GeSi2O6 (C2) by HSE06 → calculated smallest direct gap 6.925 eV
LaYSc2O6 (P-3m1) by HSE06 → calculated smallest direct gap 4.899 eV